a-GaZnO (Ga:Zn = 1:1), O atom (bonded to 1 Ga and 2 Zn; 3.20 Å from the defect) at an O vacancy (charge +2; the missing O was bonded to 1 Ga and 3 Zn; nearest metals Ga at 2.1 Å, Zn at 2.7 Å, Zn at 2.8 Å, Zn at 2.9 Å and Ga at 3.2 Å) by DFT (r2SCAN) (remark: not checked against measurements; a learned potential made the glass; includes a lasting rearrangement of the glass; without the cell's charged background, about 0.2 eV higher per unit of positive charge; with the core hole its sign may differ) => O 1s binding energy shift in the initial-state approximation, relative to the O mean in the pristine film -0.48 eV, change in the atom's initial-state O 1s binding energy on introducing the defect -0.01 eV
pristine monoclinic HfO2(-111), surface Hf atom (bonded to 6 O, and to F of the adsorbate; 1.1 Å below the adsorbate-free surface's top heavy atom) beside intact adsorbed ClF3, adsorption density 0.76 nm⁻² by HSE06 ΔSCF on r2SCAN+rVV10 geometries (remark: its lab check passed, but had no case like this; at best metastable, as a reacted form is lower; less sure for a transition metal in a compound) => Hf 4f7/2 binding energy shift relative to the substrate peak 0.31 eV
hydrogen-terminated Ge(110) surface, neutral S atom on Ge's site, 1.36 nm² supercell by HSE06-D3(BJ)//r2SCAN+rVV10 (remark: r2SCAN+rVV10 missed its lab check; includes a rearrangement of the surface) => ΔE_seg(L6→L1, the top layer), negative for favourable segregation -1.15 eV, subsurface segregation energy from layer 6 to layer 2, negative if favored -0.57 eV, segregation energy from the sixth atomic layer to the third atomic layer, negative if favourable -0.24 eV
the reaction Ru(Me-amd)2(CO)2* → Ru(Me-amd)(CO)2* + Me-amd* on Ru(10-15) precovered with 17.7 Si per nm², 1.69 nm² cell, Me-amd: N,N'-dimethylacetamidinate by rev-vdW-DF2 (remark: this method missed its lab check on clean surfaces' barriers; the surface itself rearranges; the layer is metastable; DFT didn't follow the whole path; it binds differently on the clean surface; the clean surface's cell may differ in width) => transition-state destabilization relative to the clean surface, both energies referenced to the gas (positive = less stable) 3.44 eV
α-cristobalite SiO2(101) with 2.4 OSiMe3 and 2.4 OH per nm², In atom (bonded to 3 Cl, and to O of the surface) of intact adsorbed InCl3, coverage 0.61 per nm² by r2SCAN+rVV10 (remark: one of several forms of this termination) => shortest In-Cl bond distance 2.32 Å, longest In–Cl bond length 2.34 Å, interatomic distance of the In-O bond (adsorbate to substrate) 2.23 Å, z − z(top heavy atom of the adsorbate-free surface) -1.5 Å
A-lanthanum oxide, pair made of a N-on-O substitution and a N-on-O substitution, charge +2, spin 1, on the O site with 6 La at a mean 2.73 Å and the O site with 4 La at a mean 2.39 Å, about Cs symmetry, nucleus: N with 1 N at 1.26 Å and 3 La at 2.46 to 2.61 Å, part of the defect, 1.26 Å from the atom with the most spin by hybrid DFT (HSE06) => isotropic part of the nitrogen-14 hyperfine tensor 8.44 MHz, ¹⁴N dipolar HFCC A_dip (A∥ = A_iso + 2A_dip) -10.5 MHz, spin density integrated over the atom's Voronoi cell 0.809 electrons, integrated s spin density inside the atomic PAW sphere 0.015 electrons, PAW-sphere p spin population of the atom 0.497 electrons
AsH3 on H-terminated Si(110), all top-layer Si dangling bonds capped by H, intact molecule, surface coverage 0.80 nm^-2 by HSE06-D3//r2SCAN+rVV10 (remark: not checked against measurements) => electronic adsorption energy ΔE_ads, exothermic negative -0.22 eV
Co [Fm-3m], A step (close-packed, with a square microfacet) on the (111) surface, unreconstructed, one layer high, from the vicinal (557) surface with terraces 12.0 Å wide, mean over the Co atoms with 9 neighbours within 2.94 Å by DFT (PBEsol) => outward displacement from the bulk position normal to the vicinal surface -0.04 Å, average relative bond-length change Δd/d_bulk -0.9 %, centre of the occupied d band (ε_d − E_F) -2.08 eV, atomic magnetic moment 1.71 μ_B